r²SCAN gives B1 Lu3 Sn1 (Pm-3m) a K_0 of 77 GPa.